DFT results

* Li2InScSe3S (space group P1): r²SCAN+SOC directionally averaged hole effective mass (harmonic mean) 1.112 m0
* Y6Ag3AuIn2 (space group I4mm): DFT-r2SCAN calculated density 7.221 g cm⁻³, mean nearest-neighbour (NN) spacing 3.139 Å, lattice constant a 5.144 Å, c-axis length 22.31 Å, average bond length from Ag to its 8 closest atoms 3.139 Å, average bond length from Au to its 8 closest atoms 3.124 Å
* GeTa3C3Sn (space group Amm2): BEEF-vdW density of electronic states g(E) within roughly 0.2 eV on either side of the Fermi level 0.398 states/eV per atom
* Ge1 S1 Se1 (space group P3m1): rVV10 formation enthalpy -0.17 eV atom⁻¹
* Ac4 S1 Se3 Te2 (space group Cm), under uniaxial strain of +1% in the [010] direction: DFT-PBEsol (remark: without LO-TO splitting) highest phonon wavenumber at q = 0 (without LO–TO splitting) 226 1/cm
* Se2 Te4 Ti3 (space group P3̄m1): HSE06+D3(BJ) density of electronic states g(E) within roughly 0.2 eV on either side of the Fermi level 0.299 states/eV per atom
* Hf1 O4 Pb2 (space group P4₂/mbc): MACE-MPA-0 (machine-learned potential) single-crystal elastic constant C44 17.53 GPa, Voigt-Reuss-Hill Poisson ratio ν_VRH 0.383
* Ga2 Ni1 Pd1 Ti2 (space group P6̄m2), under 12 GPa pressure: DFT-PBEsol frequency of the lowest Γ-point optical mode (negative values denote imaginary frequencies) 58.60 1/cm